[MACE-MPA-0 (machine-learned potential)] orthorhombic Cu2CdSiS2Te2 (Fmm2), under 2 GPa: lowest optical phonon frequency at Γ (imaginary shown as negative) = 43.70 cm^-1
[DFT-PBEsol] hexagonal Zr2AgAuZn2 (P-6m2), under 5 GPa: lowest optical phonon frequency at Γ (imaginary shown as negative) = 87.15 cm^-1
[SevenNet-l3i5 (machine-learned potential)] tetragonal Fe2Ni3Cu (P4/mmm): lowest optical phonon frequency at Γ (imaginary shown as negative) = 86.73 cm^-1
[DFT (r2SCAN)] orthorhombic PbCd2S3 (Imm2), [001] axis strained by +4.5%, remaining dimensions unchanged: lowest optical phonon frequency at Γ (imaginary shown as negative) = 34.30 cm^-1, orientationally averaged electronic relative permittivity εr,∞ = 5.786, static refractive index n(0) averaged over directions = 2.405
[DFT-PBEsol] hexagonal SrPdSb (P-6m2), uniaxial strain ε = +3% along [1-100]: lowest optical phonon frequency at Γ (imaginary shown as negative) = 90.71 cm^-1
[DFT (r2SCAN)] monoclinic GaAl3As3Sb (Cm), under biaxial strain of -1% in the (100) plane: lowest optical phonon frequency at Γ (imaginary shown as negative) = 60.34 cm^-1
[DFT-PBEsol] monoclinic SiGeO4 (Cc), under biaxial strain of +0.8% in the (001) plane: lowest optical phonon frequency at Γ (imaginary shown as negative) = 32.00 cm^-1, orientationally averaged electronic relative permittivity εr,∞ = 2.473, static refractive index n(0) averaged over directions = 1.572
[DFT-PBEsol] tetragonal Y3CuNi2 (P4/mmm): lowest optical phonon frequency at Γ (imaginary shown as negative) = 62.87 cm^-1